DFT results

Cr2HfZr2S8 (C2/m)
functional: PBEsol
ρ_calc: 4.903 g/cc
⟨d_NN⟩: 2.406 Å
a: 11.34 Å
b lattice parameter: 7.056 Å
cell length c: 6.107 Å
cell angle beta (conventional cell): 90.22 deg

Ba2SrWO6 (C2/m)
functional: GW (G₀W₀@r2SCAN)
calculated electronic band gap: 4.5 eV

Pb2CdSnS4 (P4mm), (001) biaxial strain, ε = +1.5%
functional: PBE0
calculated electronic band gap: 1.1 eV

TiPt3S3Se5 (P3m1)
functional: rVV10
lowest zone-centre optic mode frequency (negative when imaginary): 20.98 cm-1